Compound, Symmetry, Theory, Remark, Electron band mass [mₑ]
orthorhombic CsRb3AuBr3, Amm2, r2SCAN+D4, -, 0.63
monoclinic CsRbH4As2, Pm, BLYP, -, 0.33
orthorhombic strontium orthosilicate, Fddd, PBEsol, -, 0.42
Rb2IBrF2, Cmcm, HISS, -, 0.93
tetragonal BaAg2SiS4, I-42m, PBEsol, -, 0.23
triclinic ZnCd3In2P2N8, P1, r2SCAN+D4, -, 0.21
rhombohedral K2AlTlI6, R3, r2SCAN, -, 0.53
BeMg3TeS3, R3m, HSE12, -, 0.35
cubic YRhTe, F-43m, PBEsol, -, 0.12
orthorhombic zinc metaborate, Cccm, HSE06, -, 0.57
trigonal MgBi2O6, P-31m, r2SCAN+D3(BJ)-ATM, -, 0.22
monoclinic LiPbCl3, Pm, r2SCAN, -, 0.74
BaSrBi2S5, Cm, PBEsol, -, 0.35
monoclinic Rb2Li2ThO4, C2/m, r2SCAN+D3(BJ)-ATM, -, 0.49
KSiH3, P21/m, LDA, doubtful, 0.62
monoclinic BiGaO3, Cm, AM05, -, 0.37